DFT results

Q: What does r²SCAN give for orthorhombic GdMg4Pt3 (Immm, orthorhombic)?
A: The calculated band gap is 0.0 eV.

Q: What does DD-RSH-CAM with spin-orbit coupling give for orthorhombic ordered PbBr0.5Cl1.5 (Pmn2_1, orthorhombic)?
A: The calculated band gap is 4.5 eV.

Q: What does r²SCAN give for cubic Ba2InPaO6 (Fm-3m, cubic)?
A: The calculated band gap is 3.7 eV.

Q: What does DD-RSH-CAM with spin-orbit coupling give for monoclinic MgSbS2Br (C2/m, monoclinic)?
A: The calculated band gap is 2.9 eV.

Task: estimate the r2SCAN+U result for tetragonal FeO (I4_1/acd, tetragonal).
Answer: calculated band gap 1.9 eV

Q: What does HSE06 give for AlAsO4 (I-4)?
A: The calculated band gap is 6.6 eV.

Q: What does r2SCAN+U give for monoclinic TiRuO4 (P2_1/c, monoclinic)?
A: The calculated band gap is 0.3 eV.

Task: estimate the PBEsol result for orthorhombic BaIn2 (Imma, orthorhombic).
Answer: calculated band gap 0.0 eV

Task: estimate the PBE result for RbSmTe2 (R-3m) (remark: 4f levels left out).
Answer: calculated band gap 1.3 eV

Q: What does HSE06 give for MoO3 (Pm)?
A: The calculated band gap is 0.9 eV.
In the lab, MoO3 (α) shows a band gap of 3.0 eV (approximate, reported values vary from 2.7 to 3.2 eV).

Q: What does HSE06 give for orthorhombic CaAlF5 (C222_1, orthorhombic)?
A: The calculated band gap is 9.6 eV.

Task: estimate the r2SCAN+rVV10 result for RbSrBr3 (Pnma).
Answer: calculated band gap 5.2 eV